formula & space group & method & remark & result \\
\hline
Fe2CrBr8 & Cm & r2SCAN+U+rVV10 & - & ΔE_hull 100 meV per atom; density 4.14 g/cm^3 \\
YCo3Si2 & Imma, no. 74 & r2SCAN meta-GGA & - & Y 4d partial density of states at the Fermi level per eV per Y atom 0.18; Co 3d partial density of states at the Fermi level per eV per Co atom 0.35; Si 3p partial density of states at the Fermi level per eV per Si atom 0.11 \\
RbLiWBr6 & C2/c, no. 15 & r2SCAN+U+rVV10 shifted to the HSE06 gap & - & refractive index in the long-wavelength limit 1.96; optical permittivity ε_opt 3.84; real part of the complex refractive index at 589 nm 2.09; static electronic birefringence 0.036; optical birefringence at 589 nm 0.076; direct absorption onset at α = 1 μm⁻¹ 1.44 eV \\
La2Ni3Zn2 & C2/m, no. 12 & r2SCAN meta-GGA & metallic, and in good metals electrons carry most of the heat & B/G 5.14; vl 3.84 km s⁻¹; transverse acoustic velocity 1.51 km s⁻¹; vm 1.71 km s⁻¹; characteristic Debye temperature Θ 188 K; κL,min 0.52 W/mK \\
SrPbCdO2Cl2 & Cm & r2SCAN meta-GGA & - & 2p orbital population per O atom (occupied states) 5.2; mean energy of the filled oxygen 2p states measured from the valence band edge -1.83 eV; 3p orbital population per Cl atom (occupied states) 5.7; mean energy of the filled chlorine 3p states measured from the valence band edge -2.61 eV \\
Sr3PtZn & P2_1/m, no. 11 & r2SCAN meta-GGA & - & single-crystal elastic constant C44 14.5 GPa; single-crystal elastic constant C55 8.9 GPa; single-crystal elastic constant C66 13.9 GPa; single-crystal elastic constant C15 9.6 GPa; single-crystal elastic constant C25 -4.0 GPa; single-crystal elastic constant C35 -1.5 GPa \\
Nb5GaB2 & I4/mcm, no. 140 & r2SCAN meta-GGA & - & real part of the dielectric function at 633 nm 3.6; optical dielectric constant (imaginary part, 633 nm) 24 \\
SmCrO4 & I4_122, no. 98 & r2SCAN+U & - & rigidity modulus 45.0 GPa; Young's modulus 121 GPa; lateral contraction ratio ν 0.35; density 5.31 g/cm^3; hydrostatic bulk modulus 130 GPa; Ranganathan–Ostoja-Starzewski anisotropy index 3.6 \\